Computed values

1. HfPdSi (P-62m), (10-10) surface, 18.9 Å film: rev-vdW-DF2 work function φ 4.30 eV
2. Sr2P (#166), (11-20) facet, d_slab = 4.5 Å: r2SCAN+rVV10 work function φ 2.62 eV
3. PdAu2Zn6 (#12), (100) facet, d_slab = 16.7 Å: optPBE-vdW work function φ 4.46 eV
4. Hf6MoAl (#139), (100) facet, d_slab = 4.5 Å: r2SCAN meta-GGA work function φ 4.08 eV
5. MoAl4 (#87), (101) facet, d_slab = 12.4 Å: DFT-LDA work function φ 4.39 eV
6. Sc3Rh2Ag (P4/mmm), (110) surface, 4.5 Å film: GGA-PBEsol work function φ 3.62 eV
7. Mg3Si2, (100)-oriented slab, approx. thickness 8 Å, Li instead of the outermost Mg: PBEsol+D3(BJ) work function φ 3.67 eV
8. SrRh2Zn2 (I4/mmm), (100) surface, 8.5 Å film: r2SCAN+D3(BJ)-ATM work function φ 3.73 eV
9. BaSc2As2 (#139), (101) facet, d_slab = 12.5 Å: SCAN+rVV10 work function φ 3.19 eV
10. Sc2NiAg (#123), (110) facet, d_slab = 9.0 Å: r2SCAN meta-GGA work function φ 3.40 eV
11. Ta4Rh5 (I4/mmm), (100) surface, 16.8 Å film: HISS work function φ 4.44 eV
12. Y2RuNi (Fm-3m), (110) surface, 7.1 Å film: r2SCAN+rVV10 work function φ 3.72 eV
13. MgScAu2, (110) film, about 9 Å thick, with Zn for the outermost Au: r2SCAN meta-GGA work function φ 3.88 eV
14. TiMoAlC (#186), (11-20) facet, d_slab = 6.0 Å: r2SCAN meta-GGA work function φ 3.66 eV
15. NbRh4Al5 (P4/mmm), (110) surface, 6.3 Å film: HSE06 hybrid DFT work function φ 4.55 eV
16. Mn2Ga2Si, (0001) film, about 10 Å thick (on the ordered crystal's own axes): HSE06 hybrid DFT (remark: doubtful) work function φ 4.60 eV
17. Au3Ag2In2 (#2), (001) facet, d_slab = 6.6 Å: r2SCAN meta-GGA work function φ 3.86 eV
18. Mn2Co3Al (Cmmm), (100) surface, 7.9 Å film: GGA-PBEsol work function φ 4.82 eV
19. YRuCo2Ga4 (R-3m), (10-10) surface, 4.7 Å film: DFT-LDA (remark: doubtful) work function φ 3.94 eV
20. AuIn8 (#139), (100) facet, d_slab = 9.8 Å: MS-B86bl work function φ 3.71 eV
21. AuAgIn (I4mm), (110) surface, 9.0 Å film: HISS (remark: doubtful) work function φ 4.33 eV
22. Ti2VSi2Ge (#65), (100) facet, d_slab = 10.6 Å: optPBE-vdW work function φ 4.20 eV
23. CaAg2Ga (#166), (10-10) facet, d_slab = 3.9 Å: r2SCAN+D3(BJ) work function φ 3.25 eV
24. ThCo2P2 (P4/nmm), (100) surface, 6.0 Å film: GGA-PBEsol work function φ 3.87 eV